Simulation summary

Task: estimate the r2SCAN result for an O vacancy with 2 N in place of 2 O beside it near the interface of amorphous HfO2 on amorphous In2O3 (2.0 Å into the amorphous HfO2 from interface 1) (remark: one site in one model; shallow levels aren't counted; the defect moves or rebonds away from this site; a nearby site is lower; a lower state of another sort isn't counted; includes a wider rearrangement of the stack; a more oxidized form may be more stable).
Answer: stable charge state at the VBM of amorphous In2O3 6 e